gaseous IrO2(OH)2, name: dihydroxodioxoiridium by G0W0@ωB97X-D3(BJ)//ωB97X-D3(BJ) (remark: not checked against measurements) => E_B of occupied level 13 (numbered from the HOMO, degenerate levels grouped) 16.5 eV, E_B of occupied level 14 (numbered from the HOMO, degenerate levels grouped) 16.7 eV, E_B of occupied level 15 (numbered from the HOMO, degenerate levels grouped) 17.5 eV, E_B of occupied level 16 (numbered from the HOMO, degenerate levels grouped) 18.9 eV, E_B of occupied level 17 (numbered from the HOMO, degenerate levels grouped) 29.5 eV, E_B of occupied level 18 (numbered from the HOMO, degenerate levels grouped) 30.3 eV
gaseous W(CF3)Cl5, name: pentachloro(trifluoromethyl)tungsten by G0W0@ωB97X-D3(BJ)//ωB97X-D3(BJ) (remark: not checked against measurements) => E_B of occupied level 13 (numbered from the HOMO, degenerate levels grouped) 15.3 eV, E_B of occupied level 14 (numbered from the HOMO, degenerate levels grouped) 15.7 eV, E_B of occupied level 15 (numbered from the HOMO, degenerate levels grouped) 15.8 eV, E_B of occupied level 16 (numbered from the HOMO, degenerate levels grouped) 16.9 eV, E_B of occupied level 17 (numbered from the HOMO, degenerate levels grouped) 19.4 eV, E_B of occupied level 18 (numbered from the HOMO, degenerate levels grouped) 20.1 eV
gaseous IrCl2Br, name: bromodichloroiridium by G0W0@ωB97X-D3(BJ)//ωB97X-D3(BJ) (remark: not checked against measurements) => E_B of occupied level 13 (numbered from the HOMO, degenerate levels grouped) 13.0 eV, E_B of occupied level 14 (numbered from the HOMO, degenerate levels grouped) 13.6 eV, E_B of occupied level 15 (numbered from the HOMO, degenerate levels grouped) 13.8 eV, E_B of occupied level 16 (numbered from the HOMO, degenerate levels grouped) 13.9 eV, E_B of occupied level 17 (numbered from the HOMO, degenerate levels grouped) 14.1 eV, E_B of occupied level 18 (numbered from the HOMO, degenerate levels grouped) 14.9 eV
gaseous MoCp2(NH2), name: amidobis(cyclopentadienyl)molybdenum by G0W0@ωB97X-D3(BJ)//ωB97X-D3(BJ) (remark: not checked against measurements) => E_B of occupied level 13 (numbered from the HOMO, degenerate levels grouped) 13.7 eV, E_B of occupied level 14 (numbered from the HOMO, degenerate levels grouped) 13.8 eV, E_B of occupied level 15 (numbered from the HOMO, degenerate levels grouped) 14.0 eV, E_B of occupied level 16 (numbered from the HOMO, degenerate levels grouped) 14.9 eV, E_B of occupied level 17 (numbered from the HOMO, degenerate levels grouped) 17.5 eV, E_B of occupied level 18 (numbered from the HOMO, degenerate levels grouped) 17.9 eV
gaseous WCl5(NCO), name: pentachloro(isocyanato)tungsten by G0W0@ωB97X-D3(BJ)//ωB97X-D3(BJ) (remark: not checked against measurements) => E_B of occupied level 13 (numbered from the HOMO, degenerate levels grouped) 18.0 eV, E_B of occupied level 14 (numbered from the HOMO, degenerate levels grouped) 19.1 eV, E_B of occupied level 15 (numbered from the HOMO, degenerate levels grouped) 25.1 eV, E_B of occupied level 16 (numbered from the HOMO, degenerate levels grouped) 25.9 eV, E_B of occupied level 17 (numbered from the HOMO, degenerate levels grouped) 29.4 eV, E_B of occupied level 18 (numbered from the HOMO, degenerate levels grouped) 34.9 eV
gaseous GeMe3(CH2tBu), name: trimethyl(neopentyl)germane by G0W0@ωB97X-D3(BJ)//ωB97X-D3(BJ) (remark: not checked against measurements) => E_B of occupied level 13 (numbered from the HOMO, degenerate levels grouped) 21.7 eV, E_B of occupied level 14 (numbered from the HOMO, degenerate levels grouped) 22.2 eV, E_B of occupied level 15 (numbered from the HOMO, degenerate levels grouped) 22.8 eV, E_B of occupied level 16 (numbered from the HOMO, degenerate levels grouped) 25.6 eV
gaseous Pt(vtms)(CO)2, name: dicarbonyl(vinyltrimethylsilane)platinum by G0W0@ωB97X-D3(BJ)//ωB97X-D3(BJ) (remark: not checked against measurements) => E_B of occupied level 13 (numbered from the HOMO, degenerate levels grouped) 15.2 eV, E_B of occupied level 14 (numbered from the HOMO, degenerate levels grouped) 16.1 eV, E_B of occupied level 15 (numbered from the HOMO, degenerate levels grouped) 16.1 eV, E_B of occupied level 16 (numbered from the HOMO, degenerate levels grouped) 16.1 eV, E_B of occupied level 17 (numbered from the HOMO, degenerate levels grouped) 16.7 eV, E_B of occupied level 18 (numbered from the HOMO, degenerate levels grouped) 19.2 eV
gaseous La(OEt)3, name: triethoxolanthanum by G0W0@ωB97X-D3(BJ)//ωB97X-D3(BJ) (remark: not checked against measurements) => E_B of occupied level 13 (numbered from the HOMO, degenerate levels grouped) 25.2 eV, E_B of occupied level 14 (numbered from the HOMO, degenerate levels grouped) 29.4 eV